DFT results

At the r²SCAN-D4//ωB97X-D3(BJ) level, gas-phase ligand exchange between Ir(CH2CHCH2)(CO)3 and Si2H6 to form IrH(CO)3 and CH2CHCH2SiH2SiH3 (remark: not checked against measurements) shows a Δ_rH(298 K) of 20.1 kJ/mol.
At the ωB97M-V//PBE0-D3(BJ) level, the gas-phase reaction Sc(vinyl)3 → ScH(vinyl)2 + C2H2 (remark: not checked against measurements) shows a ΔH_rxn at 298 K of 193.0 kJ/mol, a Gibbs free energy of reaction at 298 K and 1 bar of 153 kJ/mol, a Gibbs free energy of reaction at 500 K and 1 bar of 123 kJ/mol and a Gibbs free energy of reaction at 700 K and 1 bar of 94 kJ/mol.
At the r²SCAN-D4//ωB97X-D3(BJ) level, the gas-phase proton-transfer reaction SiH(CH3)3 + HI → SiHI(CH3)2 + CH4 shows a Δ_rH(298 K) of -94.9 kJ/mol.
According to PBE0-D3(BJ), the gas-phase reaction InMe2(OiPr) + NH3 → InMe(NH2)(OiPr) + CH4 (remark: not checked against measurements) has a ΔH_rxn at 298 K of -27.7 kJ/mol and a ΔS(298 K, 1 bar) for the reaction of -15 J/(mol K).